a-SiO2 slab with 4.1 surface OH per nm², tricarbonyl(2,3-dimethylbutadiene)ruthenium adsorbed on a full inhibitor layer of acetic acid (bound by AcOH + OH* → C2H3O2* + H2O; 3.4 per nm²), 1.45 nm² cell, gas at 10 Pa
functional: transition-state theory on optB88-vdW//r2SCAN+rVV10
remark: not checked against measurements; one patch of a glass that a learned potential made; the slab has a lower form; with estimated vibrations
base-10 logarithm of the equilibrium fractional coverage of the intact adsorbate at 250 °C, without reactions: -6.1